Calculated properties

Within r2SCAN-D4//ωB97X-D3(BJ), the reactant complex of the gas-phase protolysis Sc(MeCp)3 + N2H4 → Sc(NH2NH)(MeCp)2 + MeCpH (singlet; MeCpH: 1-methylcyclopentadiene) (remark: not checked against measurements) is found to have an enthalpy minus the summed enthalpies of the isolated reactants, all at 298 K of -66.6 kJ/mol.